We ran r²SCAN on CaAuIn (Pnma) and found that its net magnetization is 0.0 μ_B/atom. We ran r²SCAN on Li5PrO4 (I-4, No. 82) (remark: 4f moments left out) and found that its net magnetization is 0.0 μ_B/atom.